Relaxed structures from a DFT study of C at the Σ3 (111)[1-10] symmetric tilt grain boundary in bcc Ta

They can include metastable forms and reference structures, such as a clean host or a free molecule. Learned potentials proposed many of the starting structures, and made any amorphous part.

A periodic cell (128 Ta atoms), relaxed in r2SCAN:
128
Lattice="13.2193 0 0 0 13.2193 0 0 0 13.2193" pbc="T T T"
Ta 0 0 0.001
Ta 3.305 0 0
Ta 6.609 0 0
Ta 9.914 0 0.001
Ta 0 3.305 0
Ta 3.304 3.305 0
Ta 6.609 3.305 0.001
Ta 9.915 3.305 0.001
Ta 0 6.61 0.001
Ta 3.304 6.61 0
Ta 6.609 6.61 0.001
Ta 9.914 6.61 0.001
Ta 0 9.915 0
Ta 3.305 9.915 0
Ta 6.609 9.914 0.001
Ta 9.914 9.915 0.001
Ta 1.652 1.653 1.653
Ta 4.957 1.653 1.653
Ta 8.262 1.652 1.653
Ta 11.567 1.652 1.653
Ta 1.652 4.957 1.653
Ta 4.957 4.957 1.653
Ta 8.262 4.957 1.653
Ta 11.567 4.957 1.653
Ta 1.652 8.262 1.653
Ta 4.957 8.262 1.653
Ta 8.261 8.262 1.653
Ta 11.566 8.262 1.653
Ta 1.652 11.567 1.653
Ta 4.957 11.567 1.653
Ta 8.261 11.567 1.653
Ta 11.566 11.567 1.653
Ta 0 0 3.305
Ta 3.305 0 3.305
Ta 6.609 0 3.305
Ta 9.914 0 3.305
Ta 0 3.305 3.305
Ta 3.304 3.305 3.305
Ta 6.609 3.305 3.305
Ta 9.914 3.305 3.305
Ta 0 6.61 3.305
Ta 3.304 6.61 3.305
Ta 6.609 6.61 3.305
Ta 9.914 6.61 3.305
Ta -0.001 9.915 3.305
Ta 3.304 9.915 3.305
Ta 6.609 9.915 3.306
Ta 9.914 9.915 3.305
Ta 1.652 1.652 4.958
Ta 4.957 1.652 4.958
Ta 8.262 1.652 4.958
Ta 11.566 1.653 4.957
Ta 1.652 4.957 4.958
Ta 4.957 4.957 4.957
Ta 8.261 4.957 4.957
Ta 11.567 4.957 4.957
Ta 1.652 8.262 4.957
Ta 4.957 8.262 4.958
Ta 8.262 8.262 4.958
Ta 11.566 8.262 4.958
Ta 1.652 11.567 4.958
Ta 4.957 11.567 4.958
Ta 8.262 11.567 4.958
Ta 11.566 11.567 4.958
Ta -0.001 0.001 6.61
Ta 3.304 0 6.61
Ta 6.609 0 6.61
Ta 9.914 0 6.61
Ta 0 3.305 6.61
Ta 3.305 3.305 6.61
Ta 6.609 3.305 6.61
Ta 9.914 3.305 6.61
Ta 0 6.609 6.61
Ta 3.305 6.61 6.61
Ta 6.609 6.61 6.61
Ta 9.914 6.609 6.61
Ta -0.001 9.915 6.61
Ta 3.304 9.914 6.61
Ta 6.61 9.915 6.61
Ta 9.914 9.914 6.61
Ta 1.652 1.652 8.262
Ta 4.957 1.652 8.262
Ta 8.262 1.652 8.262
Ta 11.566 1.653 8.262
Ta 1.652 4.957 8.263
Ta 4.957 4.957 8.262
Ta 8.262 4.957 8.262
Ta 11.567 4.957 8.263
Ta 1.652 8.262 8.262
Ta 4.957 8.262 8.263
Ta 8.262 8.262 8.263
Ta 11.567 8.262 8.263
Ta 1.652 11.567 8.262
Ta 4.957 11.567 8.262
Ta 8.262 11.567 8.263
Ta 11.567 11.567 8.263
Ta 0 0 9.915
Ta 3.304 0 9.915
Ta 6.609 0 9.915
Ta 9.914 0 9.915
Ta 0 3.305 9.915
Ta 3.305 3.305 9.915
Ta 6.61 3.305 9.915
Ta 9.914 3.305 9.915
Ta 0 6.61 9.915
Ta 3.305 6.61 9.915
Ta 6.61 6.61 9.915
Ta 9.914 6.609 9.915
Ta 0 9.915 9.915
Ta 3.304 9.915 9.915
Ta 6.609 9.914 9.915
Ta 9.914 9.915 9.915
Ta 1.652 1.652 11.567
Ta 4.957 1.653 11.567
Ta 8.262 1.653 11.567
Ta 11.567 1.652 11.568
Ta 1.652 4.957 11.567
Ta 4.957 4.957 11.567
Ta 8.262 4.957 11.568
Ta 11.567 4.957 11.568
Ta 1.652 8.262 11.567
Ta 4.957 8.262 11.567
Ta 8.262 8.262 11.568
Ta 11.567 8.263 11.567
Ta 1.652 11.567 11.567
Ta 4.957 11.567 11.567
Ta 8.262 11.567 11.568
Ta 11.567 11.567 11.567

A periodic cell (1 C and 128 Ta atoms), relaxed in r2SCAN:
129
Lattice="13.2193 0 0 0 13.2193 0 0 0 13.2193" pbc="T T T"
Ta 3.312 0.002 -0.001
Ta 9.914 0.002 -0.001
Ta 3.309 3.298 0
Ta 9.916 3.298 0
Ta 0.003 6.623 0.028
Ta 3.325 6.614 0.015
Ta 6.613 6.603 0.002
Ta 9.9 6.614 0.015
Ta 0.003 9.896 0.029
Ta 3.325 9.908 0.015
Ta 6.613 9.918 0.002
Ta 9.9 9.908 0.015
Ta 1.654 1.65 1.626
Ta 4.958 1.651 1.646
Ta 8.267 1.651 1.646
Ta 11.571 1.65 1.626
Ta 1.657 4.944 1.66
Ta 4.962 4.946 1.651
Ta 8.263 4.946 1.651
Ta 11.568 4.944 1.66
Ta 1.654 8.259 1.668
Ta 4.967 8.26 1.657
Ta 8.258 8.26 1.657
Ta 11.572 8.259 1.668
Ta 1.658 11.576 1.658
Ta 4.963 11.573 1.652
Ta 8.262 11.573 1.652
Ta 11.567 11.576 1.658
Ta 0.003 0.021 3.301
Ta 3.303 0.008 3.301
Ta 6.613 0.001 3.301
Ta 9.922 0.008 3.301
Ta 0.003 3.279 3.303
Ta 3.303 3.292 3.302
Ta 6.613 3.299 3.303
Ta 9.922 3.292 3.302
Ta 0.003 6.596 3.304
Ta 3.311 6.602 3.301
Ta 6.613 6.597 3.302
Ta 9.914 6.602 3.301
Ta 0.003 9.923 3.301
Ta 3.311 9.917 3.303
Ta 6.613 9.923 3.302
Ta 9.914 9.917 3.303
Ta 1.658 4.944 4.946
Ta 11.567 4.943 4.946
Ta 1.654 8.26 4.936
Ta 4.967 8.259 4.947
Ta 8.258 8.259 4.947
Ta 11.572 8.26 4.936
Ta 1.657 11.576 4.944
Ta 11.568 11.576 4.944
Ta 1.654 1.65 4.978
Ta 4.958 1.649 4.957
Ta 8.267 1.649 4.957
Ta 11.571 1.65 4.978
Ta 4.963 4.946 4.952
Ta 8.262 4.946 4.952
Ta 4.962 11.573 4.952
Ta 8.263 11.573 4.952
Ta 3.309 0.002 6.604
Ta 6.613 0.008 6.614
Ta 9.916 0.002 6.604
Ta 0.003 3.324 6.612
Ta 3.312 3.298 6.605
Ta 6.613 3.291 6.613
Ta 9.914 3.298 6.605
Ta 0.003 6.624 6.575
Ta 3.325 6.612 6.589
Ta 6.613 6.602 6.601
Ta 9.9 6.612 6.59
Ta 0.003 9.897 6.576
Ta 3.325 9.906 6.588
Ta 6.613 9.916 6.602
Ta 9.9 9.906 6.588
Ta 0.003 13.193 6.611
Ta 1.708 5.027 8.207
Ta 11.518 5.028 8.207
Ta 1.681 8.259 8.236
Ta 11.545 8.259 8.236
Ta 1.708 11.49 8.207
Ta 11.518 11.49 8.207
Ta 1.574 1.65 8.341
Ta 4.937 1.649 8.262
Ta 8.288 1.649 8.262
Ta 11.651 1.65 8.341
Ta 4.97 4.945 8.257
Ta 8.255 4.945 8.257
Ta 4.979 8.259 8.261
Ta 8.246 8.259 8.261
Ta 4.969 11.574 8.256
Ta 8.256 11.575 8.256
Ta 6.613 0.019 9.911
C 0.003 1.65 9.912
Ta 3.304 3.326 9.911
Ta 6.613 3.282 9.912
Ta 9.921 3.326 9.911
Ta 0.003 3.701 9.913
Ta 3.34 6.624 9.912
Ta 6.613 6.598 9.913
Ta 9.885 6.624 9.912
Ta 0.003 6.675 9.912
Ta 0.003 9.845 9.912
Ta 3.34 9.896 9.911
Ta 6.613 9.921 9.911
Ta 9.885 9.896 9.911
Ta 0.003 12.818 9.911
Ta 3.304 13.193 9.912
Ta 9.921 13.194 9.912
Ta 1.574 1.65 11.483
Ta 11.651 1.65 11.483
Ta 4.937 1.651 11.561
Ta 8.288 1.651 11.561
Ta 4.969 4.945 11.567
Ta 8.256 4.945 11.567
Ta 1.708 5.029 11.616
Ta 11.518 5.029 11.616
Ta 1.68 8.26 11.588
Ta 4.979 8.26 11.563
Ta 8.246 8.26 11.562
Ta 11.545 8.26 11.588
Ta 1.707 11.492 11.616
Ta 11.518 11.492 11.616
Ta 4.97 11.575 11.566
Ta 8.255 11.574 11.566
Ta 6.613 0.009 13.21
Ta 0.003 3.326 13.212
Ta 6.613 3.292 13.209
Ta 0.003 13.195 13.211

A periodic cell (1 C and 127 Ta atoms), relaxed in r2SCAN:
128
Lattice="13.2193 0 0 0 13.2193 0 0 0 13.2193" pbc="T T T"
Ta 3.404 0 0
Ta 6.602 0.001 0
Ta 9.566 0.001 0
C 11.745 0.001 -0.001
Ta 3.297 3.295 0
Ta 6.609 3.321 0
Ta 0.019 3.384 -0.001
Ta 0.003 6.61 0
Ta 3.301 6.61 0
Ta 6.621 6.61 0
Ta 9.947 6.61 0
Ta 0.019 9.837 0
Ta 3.297 9.925 0
Ta 6.609 9.899 -0.001
Ta 9.926 9.928 0.001
Ta 11.657 1.515 1.513
Ta 11.657 11.706 1.514
Ta 1.641 1.593 1.595
Ta 4.962 4.96 1.648
Ta 4.962 8.261 1.648
Ta 1.641 11.625 1.594
Ta 4.957 1.668 1.668
Ta 8.234 1.698 1.697
Ta 1.671 4.948 1.662
Ta 11.577 4.941 1.661
Ta 8.284 4.964 1.651
Ta 1.67 8.271 1.661
Ta 8.284 8.255 1.651
Ta 11.579 8.278 1.661
Ta 8.235 11.523 1.696
Ta 4.958 11.552 1.667
Ta 3.297 0 3.296
Ta 6.609 0.001 3.321
Ta 9.926 0.001 3.29
Ta 0.028 3.28 3.281
Ta 3.304 3.292 3.29
Ta 6.617 3.313 3.311
Ta 9.949 3.301 3.301
Ta 0.015 6.61 3.295
Ta 3.313 6.611 3.3
Ta 6.622 6.61 3.304
Ta 9.94 6.609 3.299
Ta 0.028 9.939 3.281
Ta 3.303 9.929 3.291
Ta 6.618 9.908 3.311
Ta 9.948 9.919 3.3
Ta 0.02 0 3.384
Ta 1.672 1.662 4.95
Ta 11.578 1.662 4.942
Ta 1.671 11.558 4.949
Ta 11.578 11.559 4.941
Ta 4.962 1.65 4.959
Ta 8.283 1.653 4.963
Ta 1.663 4.956 4.956
Ta 4.971 4.958 4.958
Ta 8.283 4.956 4.957
Ta 11.589 4.952 4.952
Ta 1.663 8.264 4.955
Ta 4.973 8.263 4.957
Ta 8.283 8.264 4.956
Ta 11.587 8.267 4.951
Ta 4.962 11.571 4.958
Ta 8.284 11.569 4.962
Ta 0.002 0.001 6.609
Ta 3.304 0.001 6.609
Ta 6.62 0.001 6.609
Ta 9.944 0.001 6.609
Ta 0.015 3.296 6.608
Ta 3.312 3.301 6.61
Ta 6.622 3.305 6.609
Ta 9.939 3.299 6.61
Ta 0.015 6.61 6.609
Ta 3.321 6.61 6.609
Ta 6.631 6.61 6.609
Ta 9.928 6.61 6.609
Ta 0.015 9.924 6.61
Ta 3.312 9.919 6.609
Ta 6.622 9.915 6.61
Ta 9.939 9.921 6.609
Ta 4.962 1.649 8.26
Ta 1.671 1.663 8.269
Ta 8.284 1.651 8.256
Ta 11.578 1.661 8.277
Ta 1.663 4.956 8.263
Ta 4.973 4.957 8.262
Ta 8.283 4.957 8.263
Ta 11.587 4.953 8.268
Ta 1.663 8.264 8.263
Ta 4.971 8.262 8.26
Ta 8.283 8.264 8.262
Ta 11.589 8.269 8.266
Ta 1.672 11.559 8.269
Ta 4.962 11.57 8.259
Ta 8.283 11.567 8.255
Ta 11.577 11.558 8.277
Ta 0.02 0.001 9.835
Ta 3.297 0.001 9.923
Ta 6.609 0 9.898
Ta 9.926 0 9.928
Ta 0.028 3.281 9.937
Ta 3.303 3.292 9.928
Ta 6.618 3.312 9.908
Ta 9.948 3.301 9.919
Ta 0.015 6.61 9.923
Ta 3.313 6.61 9.918
Ta 6.622 6.611 9.914
Ta 9.94 6.611 9.919
Ta 0.028 9.94 9.938
Ta 3.303 9.928 9.928
Ta 6.617 9.908 9.907
Ta 9.949 9.919 9.917
Ta 8.235 1.697 11.522
Ta 8.234 11.522 11.521
Ta 1.642 1.595 11.624
Ta 4.958 1.668 11.552
Ta 1.67 4.949 11.557
Ta 11.579 4.943 11.558
Ta 4.962 4.96 11.57
Ta 8.284 4.965 11.568
Ta 1.671 8.272 11.557
Ta 4.962 8.26 11.571
Ta 8.284 8.256 11.567
Ta 11.577 8.279 11.557
Ta 1.641 11.627 11.624
Ta 4.957 11.553 11.551
Ta 11.656 1.514 11.704
Ta 11.657 11.706 11.706
Ta 9.926 3.292 13.217

A periodic cell (1 C and 118 Ta atoms), relaxed in r2SCAN with the first 15 atoms held:
119
Lattice="9.3474 0 0 4.6737 8.0951 0 0 0 28.5503" pbc="T T T"
Ta 2.171 1.253 0
Ta 7.177 1.253 0
Ta 4.674 2.698 0
Ta 9.347 3.693 0
Ta 4.674 5.588 0
Ta 7.872 6.249 0
Ta 10.823 6.249 0
Ta 0 0 1.422
Ta 4.674 0.102 1.476
Ta 2.425 3.997 1.476
Ta 6.923 3.997 1.476
Ta 0 0 27.129
Ta 4.674 0.102 27.075
Ta 2.425 3.997 27.075
Ta 6.923 3.997 27.075
Ta 9.361 2.572 2.449
Ta 6.903 6.806 2.459
Ta 11.8 6.796 2.452
Ta 4.678 2.694 2.591
Ta 9.352 5.393 2.675
Ta 2.378 1.363 3.312
Ta 6.987 1.363 3.288
Ta 4.682 5.352 3.31
Ta 7.051 4.069 4.3
Ta 11.66 4.061 4.295
Ta 4.687 8.086 4.256
Ta 9.348 8.05 4.301
Ta 9.369 2.675 5.221
Ta 11.715 6.738 5.223
Ta 4.684 2.691 5.333
Ta 6.99 6.757 5.258
Ta 7.037 1.334 6.106
Ta 9.347 5.395 6.066
Ta 2.363 1.352 6.189
Ta 4.683 5.368 6.188
Ta 2.338 4.045 7.138
Ta 7.032 4.033 7.135
Ta 4.706 8.075 7.128
Ta 9.37 8.082 7.135
Ta 9.407 2.723 8.055
Ta 7.027 6.734 8.12
Ta 11.693 6.681 8.054
Ta 4.714 2.673 8.306
Ta 7.235 1.218 8.844
Ta 9.329 5.405 8.942
Ta 2.319 1.345 9.05
Ta 4.666 5.41 9.05
Ta 4.715 0.117 9.993
Ta 6.927 3.949 9.994
Ta 11.675 4.05 10
Ta 4.727 8.062 10.027
C 5.772 2.061 10.119
Ta 9.34 2.739 10.952
Ta 7.025 6.735 11.013
Ta 11.644 6.728 10.95
Ta 7.059 1.319 11.73
Ta 4.531 2.777 11.705
Ta 9.305 5.42 11.697
Ta 2.17 1.291 11.858
Ta 4.638 5.564 11.858
Ta 7.044 4.131 12.831
Ta 9.288 8.019 12.831
Ta 9.291 0.028 12.881
Ta 11.504 4.147 12.85
Ta 3.129 1.879 14.311
Ta 6.079 1.883 14.271
Ta 9.281 2.529 14.311
Ta 4.608 4.442 14.311
Ta 9.279 5.43 14.299
Ta 6.789 6.87 14.273
Ta 11.792 6.881 14.31
Ta 9.305 0.02 15.72
Ta 7.051 4.112 15.77
Ta 11.541 4.126 15.784
Ta 9.308 8.024 15.769
Ta 7.08 1.308 16.735
Ta 2.188 1.304 16.753
Ta 4.637 5.543 16.753
Ta 9.314 5.417 16.893
Ta 4.635 2.717 16.984
Ta 9.31 2.749 17.607
Ta 7.011 6.743 17.605
Ta 11.621 6.75 17.608
Ta 9.318 0.015 18.568
Ta 4.647 0.055 18.589
Ta 2.342 4.043 18.595
Ta 6.948 4.04 18.589
Ta 7.007 1.35 19.53
Ta 2.289 1.35 19.531
Ta 4.648 5.434 19.532
Ta 9.321 5.411 19.628
Ta 4.649 2.71 20.352
Ta 9.323 2.713 20.477
Ta 6.988 6.758 20.475
Ta 11.66 6.758 20.478
Ta 4.653 0.011 21.424
Ta 9.326 0.01 21.425
Ta 6.989 4.058 21.424
Ta 11.663 4.058 21.425
Ta 2.319 1.359 22.372
Ta 6.992 1.358 22.373
Ta 4.655 5.402 22.373
Ta 9.33 5.405 22.496
Ta 4.658 2.705 23.22
Ta 9.332 2.682 23.318
Ta 6.973 6.765 23.315
Ta 11.69 6.765 23.319
Ta 9.336 0.005 24.282
Ta 7.032 4.074 24.256
Ta 11.637 4.073 24.257
Ta 9.334 8.063 24.256
Ta 2.36 1.371 25.241
Ta 6.97 1.372 25.245
Ta 4.666 5.364 25.242
Ta 9.343 5.399 25.87
Ta 4.667 2.7 25.959
Ta 9.342 2.574 26.1
Ta 6.896 6.81 26.098
Ta 11.79 6.811 26.1

A periodic cell (1 C and 118 Ta atoms), relaxed in r2SCAN with the first 15 atoms held:
119
Lattice="9.3474 0 0 4.6737 8.0951 0 0 0 28.5503" pbc="T T T"
Ta 2.171 1.253 0
Ta 7.177 1.253 0
Ta 4.674 2.698 0
Ta 9.347 3.693 0
Ta 4.674 5.588 0
Ta 7.872 6.249 0
Ta 10.823 6.249 0
Ta 0 0 1.422
Ta 4.674 0.102 1.476
Ta 2.425 3.997 1.476
Ta 6.923 3.997 1.476
Ta 0 0 27.129
Ta 4.674 0.102 27.075
Ta 2.425 3.997 27.075
Ta 6.923 3.997 27.075
Ta 9.348 2.575 2.45
Ta 6.901 6.81 2.448
Ta 11.794 6.81 2.449
Ta 4.674 2.698 2.592
Ta 9.347 5.399 2.682
Ta 2.369 1.37 3.308
Ta 6.979 1.37 3.308
Ta 4.674 5.364 3.304
Ta 9.348 0.004 4.265
Ta 7.042 4.072 4.293
Ta 11.655 4.071 4.293
Ta 9.348 8.063 4.295
Ta 9.348 2.679 5.227
Ta 6.983 6.764 5.23
Ta 11.712 6.764 5.23
Ta 4.674 2.698 5.335
Ta 9.348 5.399 6.035
Ta 2.333 1.356 6.181
Ta 7.015 1.356 6.181
Ta 4.674 5.393 6.173
Ta 4.674 0.005 7.117
Ta 2.342 4.048 7.127
Ta 7.006 4.048 7.127
Ta 4.674 8.093 7.125
Ta 9.348 2.701 8.062
Ta 6.998 6.755 8.068
Ta 11.697 6.755 8.068
Ta 4.674 2.693 8.211
Ta 9.348 5.42 8.861
Ta 2.3 1.347 9.025
Ta 7.048 1.347 9.026
Ta 4.673 5.413 9.037
Ta 4.673 0.079 9.961
Ta 2.359 4.048 9.966
Ta 6.987 4.048 9.966
Ta 4.674 8.083 9.981
Ta 6.988 6.763 10.934
Ta 11.706 6.763 10.934
Ta 9.347 2.771 11.004
Ta 9.347 5.614 11.539
Ta 4.674 2.724 11.582
Ta 2.232 1.298 11.819
Ta 7.116 1.299 11.82
Ta 4.673 5.522 11.842
C 9.347 3.916 12.841
Ta 7.157 4.105 12.808
Ta 11.537 4.105 12.808
Ta 9.347 8.059 12.818
Ta 4.674 8.077 12.856
Ta 3.197 1.874 14.294
Ta 6.15 1.874 14.294
Ta 4.674 4.434 14.294
Ta 9.347 5.524 14.275
Ta 6.848 6.856 14.263
Ta 11.846 6.856 14.264
Ta 9.348 2.445 14.351
Ta 4.673 8.025 15.735
Ta 7.101 4.097 15.774
Ta 11.594 4.097 15.774
Ta 9.347 8.023 15.792
Ta 2.215 1.282 16.746
Ta 7.132 1.281 16.746
Ta 4.674 5.486 16.763
Ta 9.348 5.371 16.907
Ta 4.673 2.687 16.977
Ta 9.347 2.712 17.629
Ta 7.051 6.714 17.604
Ta 11.645 6.714 17.605
Ta 4.674 0.026 18.596
Ta 2.373 4.006 18.597
Ta 6.976 4.006 18.597
Ta 4.674 8.076 18.569
Ta 2.315 1.32 19.535
Ta 7.033 1.321 19.536
Ta 4.674 5.409 19.537
Ta 9.348 5.383 19.625
Ta 4.673 2.689 20.355
Ta 9.348 2.689 20.483
Ta 7.012 6.733 20.477
Ta 11.683 6.733 20.477
Ta 2.337 4.038 21.43
Ta 7.011 4.038 21.429
Ta 4.674 8.085 21.428
Ta 9.348 8.085 21.425
Ta 2.339 1.342 22.375
Ta 7.009 1.342 22.375
Ta 4.674 5.386 22.377
Ta 9.348 5.388 22.499
Ta 4.674 2.692 23.223
Ta 9.348 2.667 23.32
Ta 6.991 6.752 23.319
Ta 11.705 6.752 23.319
Ta 7.045 4.063 24.258
Ta 11.65 4.064 24.259
Ta 4.674 8.088 24.285
Ta 9.348 8.053 24.257
Ta 2.368 1.363 25.244
Ta 6.98 1.363 25.244
Ta 4.674 5.356 25.247
Ta 9.348 5.396 25.869
Ta 4.674 2.693 25.96
Ta 9.347 2.571 26.101
Ta 6.901 6.806 26.101
Ta 11.795 6.806 26.101

A periodic cell (1 C and 118 Ta atoms), relaxed in r2SCAN with the first 15 atoms held:
119
Lattice="9.3474 0 0 4.6737 8.0951 0 0 0 28.5503" pbc="T T T"
Ta 2.171 1.253 0
Ta 7.177 1.253 0
Ta 4.674 2.698 0
Ta 9.347 3.693 0
Ta 4.674 5.588 0
Ta 7.872 6.249 0
Ta 10.823 6.249 0
Ta 0 0 1.422
Ta 4.674 0.102 1.476
Ta 2.425 3.997 1.476
Ta 6.923 3.997 1.476
Ta 0 0 27.129
Ta 4.674 0.102 27.075
Ta 2.425 3.997 27.075
Ta 6.923 3.997 27.075
Ta 9.349 2.571 2.457
Ta 6.9 6.808 2.457
Ta 11.794 6.808 2.461
Ta 4.673 2.695 2.595
Ta 9.346 5.396 2.679
Ta 2.368 1.366 3.323
Ta 6.98 1.368 3.32
Ta 4.675 5.357 3.319
Ta 7.047 4.067 4.307
Ta 11.651 4.067 4.301
Ta 4.675 8.094 4.281
Ta 9.348 8.054 4.301
Ta 9.35 2.673 5.248
Ta 6.99 6.757 5.247
Ta 11.707 6.757 5.248
Ta 4.672 2.695 5.34
Ta 9.349 5.396 6.077
Ta 2.334 1.346 6.198
Ta 7.01 1.352 6.195
Ta 4.677 5.39 6.193
Ta 0.004 0.001 7.147
Ta 4.665 0 7.139
Ta 2.334 4.037 7.139
Ta 7.012 4.047 7.15
Ta 9.355 2.699 8.107
Ta 11.681 6.742 8.079
Ta 7.015 6.75 8.105
Ta 4.66 2.688 8.213
Ta 7.023 1.337 9.03
Ta 4.671 5.409 9.03
Ta 9.355 5.399 8.953
Ta 2.306 1.329 9.068
Ta 4.649 0.037 9.979
Ta 2.357 4.004 9.979
Ta 6.983 4.029 9.984
Ta 4.671 8.091 9.999
Ta 11.668 6.734 10.94
Ta 9.357 2.726 11
Ta 7.041 6.737 10.999
Ta 4.652 2.682 11.519
Ta 9.366 5.407 11.694
Ta 7.086 1.32 11.776
Ta 4.686 5.471 11.777
Ta 2.162 1.246 12.021
Ta 7.13 4.114 12.801
Ta 11.637 4.115 12.803
Ta 9.387 8.017 12.803
Ta 13.887 8.014 12.828
C 1.408 0.809 14.275
Ta 6.325 1.828 14.276
Ta 3.394 1.955 14.275
Ta 9.481 2.518 14.274
Ta 4.748 4.558 14.276
Ta 9.412 5.429 14.277
Ta 11.811 6.813 14.275
Ta 6.926 6.946 14.276
Ta 11.638 4.116 15.748
Ta 9.388 8.017 15.748
Ta 13.887 8.014 15.723
Ta 7.131 4.114 15.75
Ta 2.162 1.246 16.529
Ta 7.086 1.32 16.775
Ta 4.687 5.472 16.773
Ta 9.366 5.407 16.858
Ta 4.652 2.683 17.033
Ta 9.358 2.726 17.551
Ta 7.041 6.737 17.551
Ta 11.669 6.735 17.611
Ta 4.65 0.037 18.573
Ta 2.358 4.003 18.572
Ta 6.985 4.029 18.567
Ta 4.671 8.092 18.552
Ta 2.307 1.329 19.482
Ta 7.023 1.338 19.521
Ta 4.671 5.409 19.52
Ta 9.355 5.399 19.598
Ta 4.66 2.688 20.338
Ta 9.355 2.699 20.444
Ta 7.015 6.75 20.445
Ta 11.681 6.742 20.472
Ta 0.004 0 21.404
Ta 4.665 0 21.412
Ta 2.334 4.037 21.412
Ta 7.012 4.047 21.401
Ta 2.334 1.345 22.353
Ta 7.01 1.352 22.356
Ta 4.677 5.39 22.358
Ta 9.349 5.395 22.474
Ta 4.671 2.695 23.211
Ta 9.349 2.672 23.303
Ta 6.99 6.757 23.303
Ta 11.706 6.757 23.303
Ta 7.045 4.066 24.244
Ta 9.348 8.055 24.249
Ta 11.649 4.067 24.25
Ta 4.674 8.094 24.27
Ta 2.368 1.366 25.228
Ta 6.979 1.368 25.231
Ta 4.675 5.357 25.232
Ta 9.347 5.396 25.87
Ta 4.672 2.695 25.956
Ta 9.348 2.571 26.094
Ta 6.901 6.808 26.093
Ta 11.794 6.808 26.091

A periodic cell (1 C and 118 Ta atoms), relaxed in r2SCAN with the first 15 atoms held:
119
Lattice="9.3474 0 0 4.6737 8.0951 0 0 0 28.5503" pbc="T T T"
Ta 2.171 1.253 0
Ta 7.177 1.253 0
Ta 4.674 2.698 0
Ta 9.347 3.693 0
Ta 4.674 5.588 0
Ta 7.872 6.249 0
Ta 10.823 6.249 0
Ta 0 0 1.422
Ta 4.674 0.102 1.476
Ta 2.425 3.997 1.476
Ta 6.923 3.997 1.476
Ta 0 0 27.129
Ta 4.674 0.102 27.075
Ta 2.425 3.997 27.075
Ta 6.923 3.997 27.075
Ta 9.348 2.574 2.446
Ta 6.905 6.814 2.45
Ta 11.795 6.813 2.456
Ta 4.679 2.704 2.591
Ta 9.348 5.398 2.68
Ta 2.375 1.377 3.3
Ta 6.984 1.376 3.31
Ta 4.679 5.37 3.308
Ta 9.352 0.01 4.267
Ta 7.051 4.08 4.287
Ta 11.66 4.084 4.296
Ta 9.362 8.066 4.296
Ta 9.346 2.699 5.228
Ta 6.999 6.763 5.227
Ta 11.724 6.775 5.249
Ta 4.693 2.72 5.333
Ta 2.35 1.367 6.137
Ta 9.357 5.418 6.059
Ta 7.02 1.369 6.184
Ta 4.691 5.417 6.191
Ta 4.701 0.018 7.132
Ta 9.36 0.025 7.133
Ta 7.021 4.069 7.135
Ta 11.7 4.083 7.113
Ta 9.344 2.745 8.056
Ta 7.034 6.753 8.068
Ta 11.707 6.77 8.102
Ta 4.707 2.744 8.216
Ta 2.328 1.365 8.849
Ta 9.357 5.425 8.933
Ta 7.06 1.374 9.051
Ta 4.725 5.473 9.064
Ta 4.731 0.072 9.943
Ta 2.409 4.122 9.938
Ta 0.039 0.066 9.991
Ta 7.005 4.066 9.995
Ta 9.336 2.802 10.942
Ta 7.077 6.815 11.042
Ta 11.716 6.789 10.983
Ta 2.407 1.598 11.501
Ta 4.822 2.779 11.57
Ta 9.388 5.43 11.666
Ta 7.194 1.293 11.877
Ta 4.715 5.599 11.893
Ta 7.13 4.088 12.841
Ta 11.644 4.169 12.812
Ta 9.33 7.976 12.787
C 2.449 0.007 12.885
Ta 0.265 0.139 12.852
Ta 3.094 1.775 14.221
Ta 6.096 1.815 14.288
Ta 4.675 4.345 14.306
Ta 9.408 5.363 14.277
Ta 11.906 6.842 14.258
Ta 9.268 2.513 14.388
Ta 6.913 6.698 14.457
Ta 4.667 8.04 15.687
Ta 7.079 4.011 15.801
Ta 11.59 4.041 15.771
Ta 9.347 7.962 15.769
Ta 2.213 1.237 16.741
Ta 7.107 1.236 16.738
Ta 4.669 5.468 16.763
Ta 9.311 5.348 16.873
Ta 4.644 2.638 16.971
Ta 9.327 2.691 17.612
Ta 7.027 6.678 17.64
Ta 11.628 6.683 17.59
Ta 4.66 0.002 18.589
Ta 2.354 3.993 18.588
Ta 6.958 3.983 18.611
Ta 4.651 8.056 18.563
Ta 2.298 1.304 19.533
Ta 7.016 1.296 19.533
Ta 4.653 5.392 19.542
Ta 9.334 5.363 19.622
Ta 4.66 2.667 20.354
Ta 9.332 2.67 20.476
Ta 6.998 6.716 20.484
Ta 11.667 6.717 20.474
Ta 2.322 4.024 21.418
Ta 7 4.02 21.433
Ta 4.661 8.07 21.426
Ta 9.336 8.068 21.422
Ta 2.328 1.328 22.371
Ta 6.998 1.325 22.376
Ta 4.661 5.372 22.378
Ta 9.339 5.375 22.498
Ta 4.663 2.679 23.222
Ta 9.339 2.655 23.317
Ta 6.982 6.74 23.319
Ta 11.696 6.741 23.321
Ta 7.036 4.052 24.259
Ta 11.641 4.055 24.256
Ta 9.34 8.043 24.257
Ta 4.667 8.081 24.283
Ta 2.362 1.357 25.241
Ta 6.974 1.357 25.246
Ta 4.668 5.349 25.246
Ta 9.346 5.392 25.869
Ta 4.668 2.688 25.96
Ta 9.344 2.568 26.101
Ta 6.897 6.801 26.099
Ta 11.793 6.802 26.101
